DFT results

GGA-PBE predicts that Fe substituting for Zn in wurtzite ZnS in P63mc (25% Fe) has a theoretical highest occupied to lowest unoccupied eigenvalue gap of 0.000 eV.

r2SCAN meta-GGA gives a silicon substitutional on arsenic (site 2 of 3) in Ga4As3Sb in R3m (1 in 12) a theoretical highest occupied to lowest unoccupied eigenvalue gap of 0.000 eV.

HSE06@PBE gives neutral interstitial iodine in zinc zirconium iodide ZnZrI6 in R3 (32-atom cell) a theoretical highest occupied to lowest unoccupied eigenvalue gap of 0.990 eV, a net μ_spin per cell of 1 μ_B and a largest local spin magnetic moment μ_spin of 0.226 μ_B.

PBE0@PBE gives neutral antisite arsenic on the phosphorus sublattice (next to 4 Al) in Al7GaP4As4 in Pmm2 (32-atom cell) a theoretical highest occupied to lowest unoccupied eigenvalue gap of 2.564 eV.

HSE06+D3(BJ) predicts that a nitrogen substitutional on oxygen (site 2 of 8) in hafnium titanium oxide HfTi3O8 in Cm (6.25% N) has a theoretical highest occupied to lowest unoccupied eigenvalue gap of 2.224 eV, a net μ_spin per cell of 1 μ_B and a largest local spin magnetic moment μ_spin of 0.570 μ_B.

r2SCAN+rVV10 gives As substituting for Ge (site 2 of 7) in Ge7Si in R3m (14.3% As) a theoretical highest occupied to lowest unoccupied eigenvalue gap of 0.000 eV.

GGA-PBEsol predicts that a phosphorus substitutional on silicon in antifluorite Mg2Si (1 in 8) has a theoretical highest occupied to lowest unoccupied eigenvalue gap of 0.000 eV.

DFT-LDA gives Br substituting for Te (site 5 of 6) in InGaTe2 in P3m1 (16.7% Br) a theoretical highest occupied to lowest unoccupied eigenvalue gap of 0.000 eV.

GGA-PBEsol predicts that the neutral antimony vacancy (next to 1 Al and 3 Ga) in gallium aluminum antimonide GaAlSb2 in P3m1 (36-atom cell) has a theoretical highest occupied to lowest unoccupied eigenvalue gap of 0.000 eV.

r2SCAN meta-GGA predicts that neutral antisite silicon on the germanium sublattice (site 2 of 4) in Sn3Ge4Si5 in P3m1 (36-atom cell) has a theoretical highest occupied to lowest unoccupied eigenvalue gap of 0.000 eV.

HSEsol gives a nitrogen substitutional on oxygen (next to 1 Nb and 1 Ta) in tantalum niobium oxide TaNbO5 in P21/m (1 in 20) a theoretical highest occupied to lowest unoccupied eigenvalue gap of 2.579 eV, a net μ_spin per cell of 1 μ_B and a largest local spin magnetic moment μ_spin of 0.606 μ_B.

GGA-PBE predicts that an antimony substitutional on sulfur (site 1 of 3) in Zr2S3Se in P3m1 (1 in 12) has a theoretical highest occupied to lowest unoccupied eigenvalue gap of 0.000 eV.

PW91 predicts that an iodine substitutional on selenium in ZrSiSe in P4/nmm (1 in 8) has a theoretical highest occupied to lowest unoccupied eigenvalue gap of 0.000 eV.

GGA-PBE predicts that the neutral palladium vacancy in shandite-type Pd3Pb2S2 (28-atom cell) has a theoretical highest occupied to lowest unoccupied eigenvalue gap of 0.000 eV.

DFT-LDA gives Cd4Hg2SSe5 in P3m1 a theoretical highest occupied to lowest unoccupied eigenvalue gap of 0.000 eV.

DFT-LDA gives PtSSe in P3m1 a theoretical highest occupied to lowest unoccupied eigenvalue gap of 0.000 eV.

HSE06@PBE gives a nitrogen substitutional on oxygen in scheelite-type CaSeO4 (1 in 16) a theoretical highest occupied to lowest unoccupied eigenvalue gap of 2.798 eV, a net μ_spin per cell of 1 μ_B and a largest local spin magnetic moment μ_spin of 0.289 μ_B.

GGA-PBEsol gives an arsenic substitutional on selenium in Na2Ag2SeTe in P4mm (1 in 4) a theoretical highest occupied to lowest unoccupied eigenvalue gap of 0.000 eV.

r2SCAN+rVV10 predicts that a nitrogen substitutional on sulfur (site 1 of 3) in titanium lead sulfide TiPb2S6 in P-3m1 (16.7% N) has a theoretical highest occupied to lowest unoccupied eigenvalue gap of 0.000 eV.

SCAN predicts that Se substituting for S in vysotskite (PdS) in P42/m (1 in 16) has a theoretical highest occupied to lowest unoccupied eigenvalue gap of 0.190 eV.

GGA-PBEsol gives an arsenic substitutional on tellurium (next to 1 Cd and 3 Hg) in Cd2HgSTe2 in P3m1 (1 in 8) (remark: doubtful: the moment doesn't fit the electron count, so bands are partly filled on this k-mesh) a theoretical highest occupied to lowest unoccupied eigenvalue gap of 0.000 eV.

rVV10 predicts that a neutral Se vacancy (site 3 of 3) in WMoSSe3 in P3m1 (24-atom cell) has a theoretical highest occupied to lowest unoccupied eigenvalue gap of 0.000 eV.

HSE06 hybrid DFT predicts that a selenium substitutional on bromine in vacancy-ordered double perovskite Cs2SnBr6 (4.17% Se) has a theoretical highest occupied to lowest unoccupied eigenvalue gap of 1.325 eV, a net μ_spin per cell of 1 μ_B and a largest local spin magnetic moment μ_spin of 0.533 μ_B.

DFT-LDA gives SrSi2 in P4132 a theoretical highest occupied to lowest unoccupied eigenvalue gap of 0.000 eV.

GGA-PBEsol gives a tin substitutional on gallium in GaBAs2 in R3m (1 in 7) a theoretical highest occupied to lowest unoccupied eigenvalue gap of 0.000 eV.

rev-vdW-DF2 gives neutral antisite molybdenum on the tellurium sublattice (site 1 of 2) in Mo2SSeTe2 in P3m1 (24-atom cell) a theoretical highest occupied to lowest unoccupied eigenvalue gap of 0.069 eV.

GGA-PBEsol predicts that a neutral Cu interstitial in half-Heusler ScPdSb in F-43m (24-atom cell) has a theoretical highest occupied to lowest unoccupied eigenvalue gap of 0.000 eV.

GGA-PBEsol predicts that an oxygen substitutional on nitrogen in BaCa2NSb in P4/mmm (25% O) has a theoretical highest occupied to lowest unoccupied eigenvalue gap of 0.000 eV.

AM05 predicts that Sb substituting for Mg (site 2 of 2) in Mg3Zn2O5 in R-3m (1 in 12) has a theoretical highest occupied to lowest unoccupied eigenvalue gap of 0.000 eV.

GGA-PBE gives the neutral germanium vacancy (next to 3 Ge and 1 Si) in GeSi3 in P21/m (32-atom cell) a theoretical highest occupied to lowest unoccupied eigenvalue gap of 0.000 eV.

PBE+D3(BJ) predicts that the neutral titanium vacancy in zirconium titanium sulfide ZrTiS4 in P-3m1 (24-atom cell) (remark: doubtful: the moment doesn't fit the electron count, so bands are partly filled on this k-mesh) has a theoretical highest occupied to lowest unoccupied eigenvalue gap of 0.000 eV.

GGA-PBE gives a nitrogen substitutional on carbon (site 6 of 6) in SnSi5C6 in P3m1 (1 in 24) a theoretical highest occupied to lowest unoccupied eigenvalue gap of 0.000 eV.